* Co2Mn4O11 (space group C2/c): r2SCAN+U density 5.58 g/cm³, energy above competing phases 43 meV/atom
* Nd3Zn2Cl2 (space group I4/mmm): r2SCAN+rVV10 (remark: 4f moments left out; the magnetic order is undecided) largest atomic moment 0.05 μB, magnetisation 0.00 T, size of the spin polarisation at Fermi level 1 %, lead of parallel spins over the best other order 1 meV per magnetic atom